compound; space group; case; functional; remark; result
(11-20) Ga4InP3As2 surface; #160; 6.0 Å thick film; rev-vdW-DF2; -; electron affinity 4.76 eV
(110) Al2RhOs surface; #225; 16.9 Å thick film; revPBE; doubtful; near-Fermi-level density of states (DOS, window half-width ≈ 0.2 eV) 0.444 states/eV per atom
β-H2NiO2; -; nanosheet, number of layers: 1; hybrid DFT (HSE06); -; electron affinity 1.20 eV
PtCoW2P2; #31; -; DFT (PBE); -; formation energy per atom -0.23 eV per atom